DFT results

Within r²SCAN, the (001) surface of Cu4 Mo5 O17 in P-1, triclinic (terminated by Cu over O, a half-occupied layer of O and O) is found to have a mean of the two principal surface stresses (tension positive) of -0.6 N/m.